Simulation summary

Crystal, Symmetry, Method, Remark, Mixing enthalpy with respect to Fm-3m NaLiBa2H6 and Fm-3m NaLiSr2H6 [meV per atom]
Na2Li2BaSr3H12, P-4m2, PBE, doubtful: the cell and its end members may not have kept one structure, 3.286